trigonal Ta₃TiC₂Pb₂ (P3m1, #156) by r²SCAN => density of states within about 0.2 eV of the Fermi level 0.429 states/eV per atom, shear modulus (Hill average) 73.28 GPa, Young's modulus (Hill average) 189.1 GPa, elastic constant C11 244.3 GPa, elastic constant C12 86.24 GPa, elastic constant C13 113.5 GPa
trigonal Co₃NiGa₂ (P3̄m1, #164) by r²SCAN => density of states within about 0.2 eV of the Fermi level 0.565 states/eV per atom, spin polarisation near the Fermi level -24.04 %, largest spin moment on one atom 1.212 μB
Na5CuO2Te (P4/mmm) by GGA-PBEsol => formation energy -1.1 eV/atom
Fe8Co (I4/mmm) by PET-OMat-S (machine-learned potential) => bulk modulus 139 GPa
rhombohedral CaSbTe₃ (R3̄, #148) by r²SCAN+D3(BJ) => formation energy -0.7 eV/atom
tetragonal TaPd (P4/nmm, #129) by EAM (force field) (remark: doubtful: it relaxed to a cell whose proportions differ from the given one's by over 8%) => volume 17 Å³/atom
monoclinic Pb₅ZnSe₆ (C2/m, #12), under uniaxial strain of +1% in the [001] direction by GFN1-xTB (tight binding) => energy relative to the unstrained cell 0.317 meV/atom, uniaxial stress, positive in tension 0.113 GPa
KAgCl3 (R-3c), started as R-3c by PET-OMat-S (machine-learned potential) => volume 27 Å³/atom
tetragonal MgPt₅P (P4/mmm, #123) by r²SCAN => density of states within about 0.2 eV of the Fermi level 0.407 states/eV per atom
rhombohedral Pb₂ZnSnS₄ (R3̄m, #166), keeping the Pb₂CdSnS₄ lattice by HSE => computed band gap 0.7 eV
monoclinic W₂Si₃ (C2/m, #12) by r²SCAN => volume 15 Å³/atom
orthorhombic SrFeN₂ (Cmce, #64), (100) biaxial strain, ε = +1.5% by mBEEF => density of states within about 0.4 eV of the Fermi level 0.594 states/eV per atom
rhombohedral MoWIr₆Ge₈ (R3, #146), pressurized to 12 GPa by r²SCAN => volume 14 Å³/atom
monoclinic Ca₂BiNbO₆ (C2/m, #12), under uniaxial strain of -1% in the [010] direction by GLLB-SC => electron effective mass 0.62 m_e
rhombohedral CdMoF₆ (R3̄, #148) by LDA+SOC => magnetic moment 0.2 μB/atom
triclinic C₁₂H₄I₄O₂S₄ (P1̄, #2), pressurized to 3 GPa by DFT-LDA => computed band gap 0.0 eV
ScMnH5 (C2/c) by GGA-PBEsol => formation energy -0.2 eV/atom
trigonal SrMgAg₂Ga₂ (P3̄m1, #164) by PET-OMat-S (machine-learned potential) => bulk modulus 47 GPa
trigonal AgInTe₂ (silver indium telluride) (P3m1, #156) by WC (remark: doubtful: the average over energy may be far from the value at the Fermi level itself, and can even change the other way) => density of states within about 0.2 eV of the Fermi level 0.176 states/eV per atom
Co2NiO3 (P-3m1) by PBEsol+DMFT (remark: not the ground state) => computed band gap 4.2 eV
monoclinic La₄Al₃Cd (C2/m, #12) by PET-OMAD-S (machine-learned potential) => formation energy -0.4 eV/atom
monoclinic Hf₂TiSiO₈ (P2/m, #10), pressurized to 6 GPa by GLLB-SC => hole mass (harmonic mean over directions) 2.147 m_e
orthorhombic Ta₂Mo₅Co (Pmmm, #47) by HISS => volume 16 Å³/atom
monoclinic HfZr₂TiTe₈ (P2/m, #10), pressurized to 8 GPa by HSE06+D3(BJ) => volume 24 Å³/atom
monoclinic Fe₂NiPdTe₈ (C2/m, #12) by PBEsol+DMFT => largest lasting moment of a d shell in the paramagnet 0.664 μB, largest instantaneous moment of a d shell 1.745 μB, mass enhancement of the quasiparticles 1.481
tetragonal Nb₃Pt₅ (P4/mmm, #123) by PET-OMat-S (machine-learned potential) => volume 16 Å³/atom
monoclinic PbGe₂Cl₆ (C2/m, #12), under uniaxial strain of -2% in the [100] direction by rev-vdW-DF2 => electron effective mass 0.51 m_e
hexagonal MgYAu₂ (P6₃/mmc, #194) by r²SCAN => volume 21 Å³/atom
rhombohedral Sn₂Ge₅Te₇ (R3̄m, #166) by r²SCAN => lattice constant a 4.298 Å, lattice constant c 73.96 Å, density 6.290 g/cm³, mean distance to the nearest neighbour 3.022 Å
NiAs-type IrSn by DFT-LDA => density of states within about 0.2 eV of the Fermi level 0.400 states/eV per atom, mean Fermi velocity 7.628 10⁵ m/s
rhombohedral Pb₃NiO₄ (R3̄c, #167) by GAM => magnetic moment 0.2 μB/atom
tetragonal YPt₂Ge₂ (P4/nmm, #129), pressurized to 3 GPa by rev-vdW-DF2 => volume 18 Å³/atom